Simulation summary

cubic TaGe (F-43m, cubic) was studied in GGA-PBE, where its mean density of states in a window of roughly ±0.2 eV centred on E_F equals 0.852 states/eV per atom and its average electron speed at the Fermi level equals 3.670 10⁵ m/s.
orthorhombic Cu2GeSe3 (ε_biax = -1.5% in the (001) plane) was studied in GGA-PBE, where its mean density of states in a window of roughly ±0.2 eV centred on E_F equals 0.164 states/eV per atom, its strain energy E_s equals 2.277 meV/atom and its avg. in-plane stress (+ = tension) equals -1.073 GPa.
hexagonal TaAl2 (P6/mmm, hexagonal) was studied in GGA-PBE, where its mean density of states in a window of roughly ±0.2 eV centred on E_F equals 0.661 states/eV per atom, its average electron speed at the Fermi level equals 3.944 10⁵ m/s, its ħω_p (directional average) equals 4.782 eV, its basal-plane Drude plasma energy ħω_p equals 4.645 eV, its Drude plasma frequency for light polarized along c equals 5.043 eV and its orientationally averaged ρλ figure of merit equals 10.72 10⁻¹⁶ Ω m².
AgPt (P3m1) was studied in GGA-PBEsol, where its mean density of states in a window of roughly ±0.2 eV centred on E_F equals 0.712 states/eV per atom and its average electron speed at the Fermi level equals 4.886 10⁵ m/s.
hexagonal WVS2Se2 (P-6m2, hexagonal) was studied in PBE+D3(BJ), where its mean density of states in a window of roughly ±0.2 eV centred on E_F equals 0.420 states/eV per atom, its spin polarization near E_F equals -44.04 % and its max. atomic spin moment m_s equals 0.646 μB.
Within GGA-PBEsol, monoclinic LuYNi4Si4 (C2/m, monoclinic) (ε_biax = +0.75% in the (001) plane) is found to have a mean density of states in a window of roughly ±0.2 eV centred on E_F of 0.614 states/eV per atom, a strain energy E_s of 1.420 meV/atom and an avg. in-plane stress (+ = tension) of 2.138 GPa.
hexagonal LaHf3Bi5 (P-62m, hexagonal) was studied in GGA-PBE, where its mean density of states in a window of roughly ±0.2 eV centred on E_F equals 0.531 states/eV per atom.
rhombohedral Hf2Ti2CrC5 (R-3m, rhombohedral) was studied in GGA-PBEsol (remark: doubtful), where its mean density of states in a window of roughly ±0.2 eV centred on E_F equals 0.261 states/eV per atom.